crystal	symmetry	case	functional	remark	ionization energy [eV]	measured
SSb$_4$SeTe$_4$	Pm	isolated sheet, 2 ML	PBEsol+D3(BJ)	doubtful	5.50	-
As$_2$Cd$_2$Sr(0001)	P$\bar{3}$m1	thickness t = 14.7 Å	PBE+D3	-	4.11	-
Cd$_3$HgSeTe$_3$(11$\bar{2}$0)	R3m	thickness t = 9.1 Å	DFT-PBEsol	-	5.27	-
BaO$_3$Sr$_2$(10$\bar{1}$0)	P$\bar{3}$m1	thickness t = 12.8 Å	DFT-PBEsol	-	2.58	-
chalcopyrite As$_2$SnZn(110)	I$\bar{4}$2d	thickness t = 4.1 Å	DFT-PBEsol	-	5.13	-
Ge$_2$STe(010)	Cm	thickness t = 10.1 Å	DFT-PBE	-	4.91	-
rock-salt AgBr(001)	-	thickness t = 8.8 Å	PBE+D3(BJ)	-	5.33	AgBr (Fm-3m): ionisation energy 6 eV (p-type)
Bi$_3$SbTe$_6$	Cm	isolated sheet, 3 ML	r2SCAN+D3(BJ)	doubtful	5.15	-
Ge$_3$H	-	isolated sheet, F-terminated in place of the outermost H	revPBE	-	7.07	-
hexagonal diamond Si(10$\bar{1}$0)	P6$_3$/mmc	H-terminated 13.3 Å slab	DFT-PBEsol	-	4.46	-
Al$_3$Ga$_2$Sb$_5$(100)	C2	thickness t = 9.7 Å	DFT-PBEsol	-	4.62	-
Mg$_3$P$_2$(10$\bar{1}$1)	P$\bar{3}$m1	thickness t = 12.5 Å	DFT-HSE06	-	6.02	-
Pb2SSe	P4/mmm	(110) surface, 6.0 Å film	DFT-PBEsol	-	4.38	-
Li$_2$N$_2$Sn(10$\bar{1}$1)	P$\bar{3}$m1	thickness t = 10.1 Å	PW91	-	3.78	-
As$_6$Ga$_5$In(010)	Cm	thickness t = 6.2 Å	DFT (LDA)	-	5.27	-
zinc-blende GaN	F-43m	(110) surface, 9.6 Å film	DFT-PBE	-	5.76	GaN (P63mc): ionisation energy 7.5 eV (p-type; sum of electron affinity and band gap)